Within r²SCAN ΔSCF on r²SCAN+rVV10 geometries, a surface Mg atom (bonded to 5 O; 2.2 Å below the adsorbate-free surface's top heavy atom) beside reacted NF3 (split into FN (on Mg and O) and 2 × F (on Mg)) on clean MgO(100) slab (coverage 0.71 per nm²) (remark: its lab check passed, but had no case like this; other products may be lower) is found to have a binding energy offset of the magnesium 2p3/2 photoemission peak from the substrate's own peak of 0.50 eV, an initial-state term of ΔEB(Mg 2p3/2) relative to the substrate line of 0.50 eV and a screening component of the substrate-referenced magnesium 2p3/2 binding-energy shift of 0.00 eV.